Computed values

We ran HSE06+D3(BJ) on C$_{18}$H$_{12}$ClN$_{3}$O$_{3}$ [P-1, triclinic] (8 GPa) and found that its calculated min. direct gap is 2.903 eV.